Simulation summary

Calculations on GeBi3SbSe7 [P3m1] with r2SCAN+rVV10 yield an orientationally averaged effective hole mass (harmonic average) of 0.201 mₑ.